Simulation summary

Task: estimate the r2SCAN meta-GGA result for CsCl-type MgPd (space group Pm3̄m) (+1% (001) biaxial strain) (remark: doubtful).
Answer: mean Fermi velocity 7.019 10⁵ m/s, resistivity times mean free path, ρλ (along c) 12.30 10⁻¹⁶ Ω m² and energy relative to the unstrained cell -2.995 meV/atom

Q: What does DFT (PBEsol) give for AuIn₂Sn (space group P6̄m2) (remark: doubtful)?
A: The mean Fermi velocity is 10.45 10⁵ m/s.

Q: What does r2SCAN meta-GGA give for Al₂Sn (space group Fm3̄m) (with the lattice vectors of Mg₂Sn)?
A: The mean Fermi velocity is 8.012 10⁵ m/s.

Task: estimate the LAK result for CsCl-type LiAg (remark: doubtful).
Answer: mean Fermi velocity 10.52 10⁵ m/s